How well do first-principles methods describe CsMn4Cl9 (I41/a)?

### Density
| source | value | notes |
|---|---|---|
| r2SCAN+U+rVV10 | 3.23 g/cm³ | calculated |
| experiment | 3.26 g/cm³ | pycnometric |
| experiment | 3.22 g/cm³ | X-ray density |